Within PBE, the neutral Be vacancy (site 3 of 10) in Be24HfMn (space group C2/m) (26 atoms per supercell) is found to have a mean outward NN displacement Δr around the defect of 0.026 angstrom and a largest displacement of a host atom of 0.125 angstrom.
Within r2SCAN, SnBi (space group Cmce) is found to have a density of states within about 0.2 eV of the Fermi energy of 0.499 states/eV per atom.
Within MACE-MPA-0 (machine-learned potential), the neutral C vacancy in TiHfCN (space group R3m) (28-site supercell, all Δμ = 0 relative to the elemental phases) is found to have a defect formation enthalpy ΔHf of 1.65 eV.
Within PBE, the neutral Si vacancy in NdRh2Si2 (space group I4/mmm) (25 atoms per supercell) is found to have a density of states within about 0.4 eV of the Fermi energy of 0.473 states/eV per atom.
the (11-20) SiGe3 surface (space group R3m) (H-terminated 4.0 Å slab) was studied in PET-MAD-S 1.6 (machine-learned potential), where its surface formation energy with respect to the bulk and H2 molecules equals 0.368 J/m².
Within rev-vdW-DF2, Sn2Ge2TeSe3 (space group Pm) is found to have a theoretical density of 5.851 g cm⁻³, an avg. NN distance rNN of 2.710 angstrom, a unit-cell parameter a of 4.486 angstrom, a lattice parameter b of 4.113 angstrom, a cell parameter along the c axis of 11.49 angstrom and a conventional unit cell angle β of 90.02 deg.
MoReS3Se (space group Pm) was studied in revPBE, where its calculated E_gap equals 0.00 eV.
the (11-20) Nb2CoCuSn2 surface (space group P3m1) (film 4.3 angstroms in thickness) was studied in PBE (remark: doubtful: it includes the strain energy of another functional's geometry), where its surface energy per unit area equals 1.01 J/m².
Mg4SiGe3N8 (space group P1) was studied in LDA (remark: doubtful), where its hole eff. mass (directional harmonic avg.) equals 1.753 m₀.
Cd4Hg4TeS3Se4 (space group R3m) was studied in HSE06 (remark: doubtful: it includes the strain energy of another functional's geometry), where its enthalpy of mixing ΔH_mix from the R3m end members CdHgSSe and CdHgTeSe equals 7.696 meV/atom.
A sheet of As2Se3 (space group C2/m) (2 layers) was studied in HSE06, where its calculated E_gap equals 1.22 eV. As measured, bulk As2Se3 (amorphous) has an optical gap of 1.76 eV (298 K, Tauc gap).
the (001) Ta2WSi6 surface (space group C222) (film 6.5 angstroms in thickness) was studied in AM05, where its density of states within about 0.2 eV of the Fermi energy equals 0.772 states/eV per atom.
ReFe3 (space group P63/mmc) was studied in r2SCAN, where its density of states within about 0.4 eV of the Fermi energy equals 0.869 states/eV per atom.
Within LDA, the (100) GeSi5 surface (space group Imm2) (H-terminated 3.9 Å slab) (remark: doubtful: it includes the strain energy of another functional's geometry) is found to have a surface formation energy with respect to the bulk and H2 molecules of 0.124 J/m².
Within PBE, the (11-20) MgFeB4 surface (space group P6/mmm) (film 6.0 angstroms in thickness) is found to have an avg. NN distance rNN of 1.904 angstrom, a film thickness measured between the outermost atomic centers of 4.515 angstrom and a shortest interatomic contact of 1.658 angstrom.
Within PBE, the (100) surface of GdCuAs2 (space group P4/nmm) (7.9 Å film) is found to have a work function φ of 3.92 eV.
Within PBE, the (100) surface of Ni2AlAs (space group Pmn21) (7.0 Å film) is found to have a work function φ of 4.64 eV.
As substituting for S (site 2 of 2) in 4H-ZnS (space group P63mc) (substituted fraction x = 1/16) was studied in PBE (remark: doubtful: the moment doesn't fit the electron count, so bands are partly filled on this k-mesh), where its total magnetic moment per cell equals 0.556 μ_B and its largest local magnetic moment (spin contribution) equals 0.274 μ_B.
diamond-cubic Ge (space group Fd-3m) was studied in PBE (remark: doubtful), where its highest zone-center phonon frequency of the computed cell equals 250.5 cm^-1.
Si3C5 (space group P-43m) was studied in PBE0, where its calculated E_gap equals 3.09 eV.
The (10-10) surface of 2H-SiC (space group P63mc) (10.7 Å film, hydrogen-capped) was studied in PBE+rVV10L, where its electron affinity χ equals 2.25 eV.
GeSi2N4 (space group P21/m) was studied in r2SCAN, where its calculated E_gap equals 4.01 eV.
Within PBE+D3(BJ), SnSiC2 (space group P3m1) is found to have a me* of 0.36 m₀.
Within LAK, the (11-20) CdPbSeTe surface (space group P3m1) (film 6.9 angstroms in thickness) is found to have an electron affinity χ of 3.23 eV.
The neutral Ni vacancy (site 1 of 2) in Ni3Si (space group P4/mmm) (32-atom simulation cell, +2% equibiaxial strain parallel to (001)) was studied in PBEsol, where its mean outward NN displacement Δr around the defect equals -0.033 angstrom and its largest displacement of a host atom equals 0.065 angstrom.
Within r2SCAN, the (11-20) surface of HfTaC2 (space group R-3m) (8.0 Å film) (remark: doubtful: it includes the strain energy of another functional's geometry) is found to have a surface energy per unit area of 3.66 J/m².
Within rSCAN, Zn2Sn2Sb3P (space group P1) (remark: doubtful: it includes the strain energy of another functional's geometry) is found to have an enthalpy of mixing ΔH_mix from the I-42d end members ZnSnSb2 and ZnSnP2 of 23.66 meV/atom.
Within PET-OMAD-S (machine-learned potential), a neutral H interstitial in HfTaCN (space group R3m) (28-atom cell, from the pure elements) is found to have a defect formation enthalpy ΔHf of 1.51 eV.
Within PBEsol, AgCuAl2 (space group Pmmm) is found to have a unit-cell parameter a of 2.773 angstrom, a lattice parameter b of 3.058 angstrom, a cell parameter along the c axis of 6.904 angstrom, a theoretical density of 6.392 g cm⁻³, an avg. NN distance rNN of 2.626 angstrom and a shortest interatomic contact of 2.577 angstrom.
A sheet of HfSn2S5Se was studied in HSE06, where its electron affinity χ equals 5.29 eV.
Within EAM (force field), the (0001) hcp Ru surface (film 12.9 angstroms in thickness) is found to have a surface energy per unit area of 3.03 J/m².
The (0001) surface of WSn2 (space group P6222) (7.5 Å film) was studied in HSE06, where its calculated E_gap equals 0.00 eV.